{"compound": "Pd2W", "space_group": "Immm, no. 71", "system": "(001) in-plane biaxial strain of +2%", "method": "EAM (force field)", "lowest optical phonon frequency at Γ (imaginary shown as negative) [1/cm]": 72.85}
{"compound": "NSe2O", "space_group": "P-1, no. 2", "system": "under 0.5 GPa", "method": "r2SCAN+D3(BJ)", "lowest optical phonon frequency at Γ (imaginary shown as negative) [1/cm]": 40.27}
{"compound": "TaS2", "space_group": "R-3m, no. 166", "system": "(0001) in-plane biaxial strain of -0.8%", "method": "rVV10", "lowest optical phonon frequency at Γ (imaginary shown as negative) [1/cm]": 209.2}
{"compound": "ordered Mg0.4Zn0.6O", "space_group": "I-4m2, no. 119", "system": "(001) in-plane biaxial strain of -3%", "method": "GGA-PBEsol", "lowest optical phonon frequency at Γ (imaginary shown as negative) [1/cm]": 81.46, "mean κ_lat (T = 300 K) [W/m·K]": 27.41, "κph(300 K) perpendicular to the c axis [W/m·K]": 32.55, "Tr(κL)/3 at room temperature with zero isotopic mass variance [W/m·K]": 29.42}
{"compound": "ordered Ta1.5Nb0.5Mo", "space_group": "P4/mmm, no. 123", "method": "MACE-MPA-0 (machine-learned potential)", "lowest optical phonon frequency at Γ (imaginary shown as negative) [1/cm]": 65.10}
{"compound": "LaRbKAsSe4", "space_group": "P2/m, no. 10", "method": "GGA-PBEsol", "lowest optical phonon frequency at Γ (imaginary shown as negative) [1/cm]": -95.96, "ε∞ (isotropic average)": 7.961, "mean long-wavelength refractive index": 2.821}
{"compound": "GaRhSr", "space_group": "P4/nmm, no. 129", "method": "MACE-MPA-0 (machine-learned potential)", "lowest optical phonon frequency at Γ (imaginary shown as negative) [1/cm]": 85.26}
{"compound": "In2Al3N3P2", "space_group": "R3m", "method": "PET-OMAD-S (machine-learned potential)", "lowest optical phonon frequency at Γ (imaginary shown as negative) [1/cm]": 45.27}
{"compound": "PbNa2GeCl6", "space_group": "R3, no. 146", "method": "r²SCAN", "lowest optical phonon frequency at Γ (imaginary shown as negative) [1/cm]": 48.12}
{"compound": "C2Si3", "space_group": "Cm, no. 8", "method": "GGA-PBEsol", "lowest optical phonon frequency at Γ (imaginary shown as negative) [1/cm]": 90.50}
{"compound": "CaRh3SiGe", "space_group": "P-6m2", "method": "GGA-PBEsol", "lowest optical phonon frequency at Γ (imaginary shown as negative) [1/cm]": 82.09}
{"compound": "vacancy-ordered double perovskite ZrCs2Br6", "method": "r²SCAN", "lowest optical phonon frequency at Γ (imaginary shown as negative) [1/cm]": 29.35}